Measurements on Fe2O3 (R-3c) find a size of the birefringence of 0.28 (haematite, at 589 nm) and a refractive index of 2.9 (hematite). At the r²SCAN+U with independent particles and r²SCAN+U's gap, at long wavelengths level, hematite (ferric oxide) shows a long-wave birefringence by independent particles of 0.152 and a long-wave refractive index by independent particles of 2.53.
At the r²SCAN with independent particles and HSE06's gap, at long wavelengths level, TlYSiO4 [Pnma] shows a long-wave birefringence by independent particles of 0.040 and a long-wave refractive index by independent particles of 2.03.
According to r²SCAN+U with independent particles and r²SCAN+U's gap, at long wavelengths, Fe<sub>5</sub>O<sub>6</sub> [Cmc2<sub>1</sub>, orthorhombic] has a long-wave birefringence by independent particles of 0.066 and a long-wave refractive index by independent particles of 2.44.
According to r²SCAN+rVV10 with independent particles and HSE06's gap, at long wavelengths, Rb<sub>2</sub>Te<sub>2</sub> [Pbam, orthorhombic] has a long-wave birefringence by independent particles of 0.516 and a long-wave refractive index by independent particles of 2.29.